BaSbP (P21/m) | r²SCAN+rVV10 | density of states at the Fermi energy 0.31 per eV per atom
Lu3Pd2Ga9 (Immm) | DFT (r2SCAN) | density of states at the Fermi energy 0.16 per eV per atom